| crystal | symmetry | theory | result |
|---|---|---|---|
| YPd₅Ge | P4/mmm | r2SCAN | principal component of the electric field gradient at the yttrium site -2.06 ×10²¹ V/m²; Y quadrupolar asymmetry parameter ηQ 0.00; principal component of the electric field gradient at the germanium site 0.19 ×10²¹ V/m²; Ge quadrupolar asymmetry parameter ηQ 0.00; unsigned quadrupole coupling constant (QCC) of Ge 0.918 MHz; highest nuclear quadrupole resonance frequency of germanium 0.153 MHz |
| NaZnSiO₃(OH) | P2₁2₁2₁ | r2SCAN | principal component of the electric field gradient at the silicon site 1.56 ×10²¹ V/m²; Si quadrupolar asymmetry parameter ηQ 0.86 |
| MnAl₂Te₄ | I4̄2m | r2SCAN+rVV10 | principal component of the electric field gradient at the manganese site -1.22 ×10²¹ V/m²; Mn quadrupolar asymmetry parameter ηQ 0.01; unsigned quadrupole coupling constant (QCC) of Mn 9.71 MHz; highest nuclear quadrupole resonance frequency of manganese 2.91 MHz; principal component of the electric field gradient at the aluminum site 0.043 ×10²¹ V/m²; Al quadrupolar asymmetry parameter ηQ 0.11 |
| NiPd₃Al₄ | P4/mmm | r2SCAN | principal component of the electric field gradient at the nickel site -0.33 ×10²¹ V/m²; Ni quadrupolar asymmetry parameter ηQ 0.00; unsigned quadrupole coupling constant (QCC) of Ni 1.31 MHz; highest nuclear quadrupole resonance frequency of nickel 0.655 MHz |
| La₂CuHfS₅ | Cmc2₁ | r2SCAN | principal component of the electric field gradient at the copper site 6.04 ×10²¹ V/m²; Cu quadrupolar asymmetry parameter ηQ 0.12; unsigned quadrupole coupling constant (QCC) of Cu 32.2 MHz; highest nuclear quadrupole resonance frequency of copper 16.1 MHz; principal component of the electric field gradient at the hafnium site -11.4 ×10²¹ V/m²; Hf quadrupolar asymmetry parameter ηQ 0.15 |
| Mg₃AgGa | C2/m | r2SCAN | principal component of the electric field gradient at the silver site -1.71 ×10²¹ V/m²; Ag quadrupolar asymmetry parameter ηQ 0.09; principal component of the electric field gradient at the gallium site 2.62 ×10²¹ V/m²; Ga quadrupolar asymmetry parameter ηQ 0.73; unsigned quadrupole coupling constant (QCC) of Ga 10.8 MHz; highest nuclear quadrupole resonance frequency of gallium 5.87 MHz |
| YPd₃Cu₂ | P6/mmm | r2SCAN | principal component of the electric field gradient at the copper site -5.11 ×10²¹ V/m²; Cu quadrupolar asymmetry parameter ηQ 0.00; unsigned quadrupole coupling constant (QCC) of Cu 27.2 MHz; highest nuclear quadrupole resonance frequency of copper 13.6 MHz |
| SrCaPd₂As₂ | P3̄m1 | r2SCAN | principal component of the electric field gradient at the strontium site -2.09 ×10²¹ V/m²; Sr quadrupolar asymmetry parameter ηQ 0.00; unsigned quadrupole coupling constant (QCC) of Sr 15.4 MHz; highest nuclear quadrupole resonance frequency of strontium 2.57 MHz; principal component of the electric field gradient at the calcium site -0.46 ×10²¹ V/m²; Ca quadrupolar asymmetry parameter ηQ 0.00 |